{"compound": "Sc4AlN3", "space_group": "P63/mmc, no. 194", "method": "DFT-r2SCAN", "DOS at E_F [per eV per atom]": 0.25}